Compound	Symmetry	System	Method	Result
CdNiCl4	I-4, tetragonal	fixed CdZnCl4 cell	DFT-PBEsol	D(E) averaged from about 0.2 eV below to about 0.2 eV above EF 1.097 states/eV per atom; DOS spin polarization near EF -100 %; maximum atom-resolved spin moment 1.418 Bohr magnetons
PbGe3	P3m1, trigonal	-	DFT (LDA)	D(E) averaged from about 0.2 eV below to about 0.2 eV above EF 0.178 states/eV per atom; Fermi-surface average of vF 4.662 10⁵ m/s